Computed values

4H-silicon carbide, Fᵢ-P_Si complex, 4H polytype, charge +1, spin 1/2, on the quasi-cubic site of Si, about C1 symmetry, nucleus: C with 1 P at 1.80 Å and 3 Si at 1.89 to 1.93 Å, 2.65 Å from the atom with the most spin by r²SCAN on HSE06 geometries (remark: this charge is never the stable one; in a test radical the isotropic part was over 25% off the all-electron value) → A_iso(¹³C) 16.8 MHz, dipolar part of the ¹³C hyperfine interaction, (A∥ − A_iso)/2 2.97 MHz
a single Co adatom on Cu(111) with Ta in a quarter of its top layer by RPBE (remark: not checked against measurements; a lower route may have been missed; the adatom is metastable, as it's lower once it enters or rearranges the surface; it may sink or react before it hops; functionals disagree on its spin; the added element's arrangement is assumed) → hopping barrier along the easiest diffusion direction 0.529 eV, barrier for replacement of a surface-layer atom by the adatom (exchange process) 0.371 eV
normally bonded Si-Si pair near the interface between SiO₂ and the (001) face of Si₀.₇₅Ge₀.₂₅ constrained to the Si in-plane lattice parameter, 1.5 Å from interface 1 on the Si₀.₇₅Ge₀.₂₅ side by r2SCAN (remark: one site in one model; one charge is only metastable; the same calculation in HSE06 missed its lab check) → Fermi level position above the Si₀.₇₅Ge₀.₂₅ VBM where the stable charge state changes between +2 and 0 -1.05 eV
a-GaZnO (Ga:Zn = 2:1), Ga atom (with a share of the trapped electrons; neighbours O at 1.87, 1.97 and 1.98 Å; nearest metal Zn at 2.60 Å; 1.54 Å from the defect) at an O vacancy with one H 2.0 Å away (charge -1; as H on metal; the missing O was bonded to 2 Ga and 2 Zn; the metals nearest to the vacant site are Ga at 1.5 Å, Zn at 1.6 Å, Ga at 2.0 Å, Zn at 2.7 Å and Zn at 2.8 Å) by r2SCAN (remark: not checked against measurements; a learned potential made the glass; metals trap two of the electrons; without the cell's charged background, about 0.2 eV higher per unit of positive charge; with the core hole its sign may differ) → initial-state gallium 1s core-electron binding energy minus its mean value in the film without defects -0.35 eV, initial-state chemical shift of the Ga 1s XPS binding energy from the same atom's defect-free value -0.25 eV
WO3 (P21/c), Au on W's site by r²SCAN with HSE06 band edges (remark: a further charge may be stable) → most positive thermodynamically stable charge state 0.00 e, lowest stable charge state -3 e
third transition state in the aqueous cleavage of the Zr-O bond of ZrF₃-OZr(OH)₃ (a cluster model of ZrO₂) by H₂O₂, with the O-O bond of H₂O₂ kept intact, 3 further explicit waters, etchant at 1 mol/L, a path on which the metal first binds the new group; at this point: H transfer by ωB97M-V/SMD//B3LYP-D4 → Wiberg bond index (WBI) for the Zr-O bond to the departing group 0.39, intrinsic atomic orbital (IAO) charge on the Zr center 1.81 e, IAO partial charge of the leaving oxygen atom -0.82 e
bare α-Al₂O₃ (0001) substrate, F atom (in C5HF6O2; bonded to C; one of 6 alike) of reacted hexafluoroacetylacetone (enol) (split into C5HF6O2 (on Al) and H (on O)), surface coverage 0.73 nm⁻² by HSE06 ΔSCF on r²SCAN+rVV10 geometries (remark: not checked against measurements; other products may be lower) → F 1s chemical shift relative to F bonded to C in gas-phase Hhfac, mean over 6 alike atoms -0.71 eV
antiparallel-stacked heterobilayer of MgBr₂ atop GaSe with the stacking sequence AbbA AcB, registry given bottom first, anions in caps, strained to a shared lattice constant a by LDA (remark: not checked against measurements) → energy difference from the AbbA BaC stacking order 45.00 meV per unit cell, spacing of the atomic planes bounding the van der Waals gap 3.801 Å, electrostatic potential difference (vacuum above minus vacuum below) 39.2 mV
reaction Ru(CH2CHCHCH2)(PhEt)(g) + 6 N2H4(g) → Ru(s) + 12 HCN(g) + 14 H2(g), PhEt: ethylbenzene by optB88-vdW//rev-vdW-DF2 (remark: this method missed its lab check, putting depositions too far uphill) → reaction energy from total electronic energies 12.84 eV, free energy of reaction, ΔG_r, at 200 °C and a partial pressure of 1 bar for each gas -3.76 eV, free energy of reaction, ΔG_r, at 300 °C and a partial pressure of 1 bar for each gas -6.42 eV, free energy of reaction, ΔG_r, at 400 °C and a partial pressure of 1 bar for each gas -9.12 eV
monoclinic zirconia, point defect Ba_Zr, charge -1, spin 1/2, about C1 symmetry, nucleus: Zr with 7 O at 2.02 to 2.35 Å, 2.14 Å from the atom with the most spin by HSE06 (remark: this charge is never the stable one; the isotropic part lacks core polarization) → b(⁹¹Zr) (axial hf coupling, A∥ = a + 2b) -2.22 MHz
cobalt (P6₃/mmc, No. 194), unsupported 2.38-nm-thick nanosheet with (0001) faces, made, at 300 K, for charge transport in the [11̄00] direction in a slab of 12 atomic planes by r²SCAN on rescaled PBEsol geometries (remark: not checked against measurements) → width-normalised ballistic conductance for a chemical potential shift of -0.2 eV 30.0 G₀/nm, width-normalised ballistic conductance for a chemical potential shift of -0.1 eV 30.1 G₀/nm, width-normalised ballistic conductance for a chemical potential shift of +0.1 eV 32.3 G₀/nm, width-normalised ballistic conductance for a chemical potential shift of +0.2 eV 33.5 G₀/nm
2H-aluminum nitride, S_N-Ge_Al complex, charge 0, atom: Ge with 3 N at 2.00 Å, 2 Al at 2.47 to 2.48 Å and 1 S at 2.49 Å, part of the defect by PBEsol ΔSCF on r²SCAN geometries (remark: such values missed their lab check) → Ge 2p core-level shift with respect to Ge_Al in the +1 charge state -2.07 eV
single Sc-for-Rh substitution in the uppermost atomic plane of Rh(111) by rev-vdW-DF2 → perpendicular height of scandium measured from the outermost atoms of the clean surface 0.33 Å, off-center displacement of Sc 0.33 Å, r(Sc–nearest Rh) 2.73 Å, Bader charge of the scandium atom 1.46 e, Δr_max (host atoms) 0.03 Å
amorphous indium gallium zinc oxide with an atomic ratio of In:Ga:Zn = 1:1:2, Zn atom (neighbours O at 2.02, 2.07, 2.09, 2.09 and 2.31 Å; nearest metal Zn at 2.79 Å), no defects, quench #8 by r²SCAN ΔSCF (remark: not checked against measurements; a learned potential made the glass) → Zn 2p binding energy relative to the average for zinc in the defect-free film 0.18 eV
SiO₂(101) (α-cristobalite, OSiMe3: 2.4 nm⁻², OH: 2.4 nm⁻²), Si atom (in F2Si; bonded to 2 F, and to C and Si of the surface) of reacted SiF2 (turned into CH3F2Si (with CH3 from the slab, on Si)), surface coverage 0.61 nm⁻² by r²SCAN+rVV10 (remark: one of several forms of this termination; other products may be lower) → minimum bond distance r_min(Si–F) 1.60 Å, maximum Si–F bond length 1.62 Å, d(Si–C_surf) 1.84 Å, silicon–silicon bond length to the surface 2.37 Å, height along the surface normal, measured from the adsorbate-free slab's topmost heavy atom -1.2 Å
clean monoclinic HfO₂(001) surface, F atom (bonded to Xe, and to Hf of the surface) of intact adsorbed XeF2, surface coverage 0.95 nm⁻² by r²SCAN ΔSCF on r²SCAN+rVV10 geometries (remark: its lab check passed, but had no case like this; the surface is metastable, as it has a lower form; at best metastable, as a reacted form is lower; less sure, as electrons probably drifted into a level that the hole pulls down) → F 1s core ionization energy (relative to the vacuum level of the surface with no adsorbate, calibrated using one experimental peak) 691.10 eV